| Formula | Symmetry | Functional | Direct absorption at 589 nm [per μm] | Efficiency of an ideal solar cell 0.5 μm thick by direct absorption [%] |
|---|---|---|---|---|
| CsPaPo3 | Pm-3m | r2SCAN+rVV10 shifted to the HSE06 gap | 17 | 19.5 |